DFT results

According to r²SCAN+rVV10 on rescaled rev-vdW-DF2 geometries, Ge in place of one Ti atom 4.2 Å below the Al-terminated γ-TiAl(110) surface (indices of the four-atom cell) (remark: the same calculation in rev-vdW-DF2 missed its lab check on pure metals; the slab may have a lower magnetic state) has a Ge-for-Ti substitution energy vs. solid germanium and titanium of 0.17 eV. According to BEEF-vdW on rescaled rev-vdW-DF2 geometries, W in place of one Ir atom 3.8 Å below the Ir(100) surface (remark: the same calculation in rev-vdW-DF2 missed its lab check on pure metals; the real surface reconstructs, unlike this one) has a W-for-Ir substitution energy vs. solid tungsten and iridium of -0.92 eV. At the rev-vdW-DF2 level, O_Ru in Ru(10-11) (site depth 2.3 Å) (O moves off-site on relaxation) (remark: this method missed its lab check on pure metals; metastable, as the impurity lies over 1 eV lower away from the site) shows a substitutional formation energy E$_f$ (μ_O from gaseous H$_2$O minus H$_2$, μ_Ru from bulk solid Ru) of 3.82 eV and a solute segregation energy (zero at the corresponding site 4.4 Å deep, negative where this site is more stable) of 0.03 eV. According to r²SCAN+rVV10 on rescaled rev-vdW-DF2 geometries, Cu substituted for one Mo atom 0.1 Å beneath the Mo/Si-terminated tetragonal MoSi$_2$(110) surface (remark: the same calculation in rev-vdW-DF2 missed its lab check on pure metals) has a Cu-for-Mo substitution energy vs. solid copper and molybdenum of 0.50 eV and a solute segregation energy (zero at the corresponding site 4.6 Å deep, negative where this site is more stable) of -2.99 eV. At the RPBE on rescaled rev-vdW-DF2 geometries level, O in place of one Al atom 2.4 Å below the Al(111) surface (O relaxes off the site) (remark: the same calculation in rev-vdW-DF2 missed its lab check on pure metals; metastable, as the impurity lies lower away from the site) shows a substitutional formation energy E$_f$ (μ_O from gaseous H$_2$O minus H$_2$, μ_Al from bulk solid Al) of -0.28 eV and a solute segregation energy (zero at the corresponding site 4.7 Å deep, negative where this site is more stable) of -0.14 eV. According to rev-vdW-DF2, C in place of one Si atom 1.9 Å below the Co/Si-terminated CoSi2(110) surface (remark: this method missed its lab check on pure metals) has a substitution energy of C for Si (C referenced to gas-phase CH$_4$ minus 2 H$_2$, Si to solid Si) of 3.30 eV and a solute segregation energy (zero at the corresponding site 3.8 Å deep, negative where this site is more stable) of -0.41 eV. According to rev-vdW-DF2, substitutional C on the Si site 3.1 Å below the Ni-terminated δ-Ni$_2$Si(100) surface (axis convention b < a < c) (remark: this method missed its lab check on pure metals; the clean slab may be magnetic) has a substitution energy of C for Si (C referenced to gas-phase CH$_4$ minus 2 H$_2$, Si to solid Si) of 4.25 eV. According to r²SCAN+rVV10 on rescaled rev-vdW-DF2 geometries, S in place of one Co atom 1.9 Å below the ferromagnetic Co(0001) surface (remark: the same calculation in rev-vdW-DF2 missed its lab check on pure metals) has a substitutional defect formation energy E$_f$ (μ_S from gas-phase H$_2$S minus H$_2$, μ_Co from the ferromagnetic elemental solid) of 0.86 eV and a solute segregation energy (zero at the corresponding site 4.0 Å deep, negative where this site is more stable) of 0.16 eV. According to r²SCAN+rVV10 on rescaled rev-vdW-DF2 geometries, As in place of one Mo atom 1.4 Å below the Mo(100) surface (remark: the same calculation in rev-vdW-DF2 missed its lab check on pure metals) has a substitution energy of As for Mo (As referenced to gas-phase AsH$_3$ minus 3/2 H$_2$, Mo to solid Mo) of -0.13 eV and a solute segregation energy (zero at the corresponding site 4.6 Å deep, negative where this site is more stable) of -0.23 eV. At the rev-vdW-DF2 level, As in place of one Si atom in the top plane of the Si/Ti-terminated C54-TiSi2(131) surface (lattice parameters a < b < c) (remark: this method missed its lab check on pure metals) shows a substitution energy of As for Si (As referenced to gas-phase AsH$_3$ minus 3/2 H$_2$, Si to solid Si) of -1.61 eV and a solute segregation energy (zero at the corresponding site 4.6 Å deep, negative where this site is more stable) of -0.74 eV. According to r²SCAN+rVV10 on rescaled rev-vdW-DF2 geometries, one As atom filling a single Al vacancy in the top atomic layer of the Al-terminated (110) facet of Al$_3$Ti (remark: the same calculation in rev-vdW-DF2 missed its lab check on pure metals) has a substitution energy of As for Al (As referenced to gas-phase AsH$_3$ minus 3/2 H$_2$, Al to solid Al) of -1.67 eV and a solute segregation energy (zero at the corresponding site 5.4 Å deep, negative where this site is more stable) of -0.83 eV. At the r²SCAN+rVV10 on rescaled rev-vdW-DF2 geometries level, F substituting for one Mo atom at a depth of 4.1 Å in Si-terminated Mo$_3$Si(110) (remark: the same calculation in rev-vdW-DF2 missed its lab check on pure metals) shows a F_Mo defect formation energy with chemical potentials fixed by gas-phase HF minus ½ H$_2$ for F and the elemental solid for Mo of 3.49 eV.